DFT results

Cu2NiSiO5 (space group C2/m)
functional: harmonic phonons (r2SCAN+U, with PBEsol+U's Born charges)
root-mean-square displacement of Cu along one axis at 298 K by r2SCAN+U: 0.081 Å
mean frequency of Cu's vibrations by r2SCAN+U: 209 cm⁻¹